First-principles data

When Tl₂Hf₄N₃ (R3̄m) is calculated with r²SCAN, the bulk elastic modulus is 146 GPa. We ran r²SCAN on a Zn₃CoSe₄(100) slab (P4̄m2) and found that its surface energy σ is 0.49 J m⁻². We ran r²SCAN, from the Fermi surface on MoBe₂ (I4/mmm) and found that its ⟨ω_p⟩ is 5.93 eV. When Mn3Co2As5 (R-3m) is calculated with r²SCAN, the magnetic moment per atom is 1.25 μ_B/atom. When Cd₃Se₂S (Cc) is calculated with r²SCAN+rVV10, the mass per unit volume is 5.36 g/cm^3, the energy above the lowest-energy combination of other phases is 3 meV per atom and the E_coh per atom is 2.82 eV/atom. When InAlTiGeO6 (C2) is calculated with r²SCAN, the bulk elastic modulus is 17 GPa. When La₂Hf₃NTe₂ (I4/mmm) is calculated with r²SCAN, the mass per unit volume is 9.04 g/cm^3, the E_coh per atom is 5.82 eV/atom and the N(E_F) is 0.449 per eV per atom. We ran r²SCAN+rVV10 on Ge₃₀Sb₇ (P2/m) and found that its volume is 24.9 Å^3/atom. We ran r²SCAN on Sc₇O₆N₃ (P3̄1m) and found that its volume is 12.2 Å^3/atom. We ran r²SCAN on EuMg₇Ga₈Al₈O₃₂ (C2) (remark: the magnetic order is undecided) and found that its maximum magnetic moment on an individual atom is 6.44 μ_B, its net magnetization is 0.14 T and its energy of the lowest non-ferromagnetic order relative to the ferromagnetic state is 0.0 meV per magnetic atom. We ran HSE on Ba4GeP4 (P-43n) and found that its calculated E_gap is 1.67 eV. When PaGeTe (I4/mmm) is calculated with r²SCAN, the volume is 25.2 Å^3/atom. When interstitial He (Heᵢ) in Zr₃Pt₄As₄ (P4̄3m) is calculated with r²SCAN (remark: in a cell of 22 atoms), the He binding energy (one added atom) is -0.55 eV and the volume change on inserting one He atom is 2.9 Å³. When Y₂Se₃ (Fddd) is calculated with r²SCAN, the magnetic moment per atom is 0.00 μ_B/atom. When BiInTeO₆ (P312) is calculated with r²SCAN, the shear modulus G is 55 GPa and the E-modulus is 145 GPa. When TlNbO₃ (R3m) is calculated with r²SCAN, the magnetic moment per atom is 0.00 μ_B/atom. When Fe5Al8 (R-3m) is calculated with r²SCAN, the volume is 12.9 Å^3/atom. When Fe₃₂Ga₄Al₇Si₂₁ (R3m) is calculated with r²SCAN, the magnetic moment per atom is 0.00 μ_B/atom. When defect-spinel Al₂S₃ is calculated with vdW-DF3-opt2, the volume is 18.6 Å^3/atom. When Li₁₃CuZr₇N₁₄ (P3) is calculated with HSE, the calculated E_g^SOC is 2.59 eV. We ran r²SCAN+rVV10 on AuV13Mo14O77 (R3) and found that its formation energy per atom is -2.09 eV/atom. When GaAlS3 (P31c) is calculated with r²SCAN+rVV10, the volume is 20.2 Å^3/atom. When (CH₄)(S₈) (P4/n) is calculated with r²SCAN+rVV10, the formation energy per atom is -0.10 eV/atom. When Li₂Sr₃Al₂ON₄ (P2₁/c) is calculated with DD-r²SCANH with spin-orbit coupling, the calculated E_gap is 4.16 eV. We ran r²SCAN on the (010) surface of SrZr(PO4)2 (P-1) and found that its surface energy σ is 0.65 J m⁻². When K2PbSnBr2Cl4 (P1) is calculated with r²SCAN+rVV10, the calculated E_gap is 2.51 eV. We ran r²SCAN on SrY4Si3O13 (P1) and found that its volume is 12.6 Å^3/atom. We ran r²SCAN+rVV10 on AgPt₂Se₃ (P3̄m1) and found that its mass per unit volume is 10.00 g/cm^3, its energy above the lowest-energy combination of other phases is -13 meV per atom and its E_coh per atom is 4.28 eV/atom. When wurtzite-derived ZnTiN₂ is calculated with r²SCAN+rVV10, the volume is 11.9 Å^3/atom. When Zr3Os2Cd2 (I4/mmm) is calculated with GGA-PBEsol, the shear modulus G is 65 GPa and the E-modulus is 167 GPa. We ran r²SCAN on a Pd₆Hg₂Sb(010) slab (Cmmm) and found that its surface energy σ is 0.92 J m⁻². When Ti₂Si (I4/mcm) is calculated with GGA-PBEsol, the mass per unit volume is 4.53 g/cm^3, the energy above the lowest-energy combination of other phases is 8 meV per atom and the N(E_F) is 0.47 per eV per atom.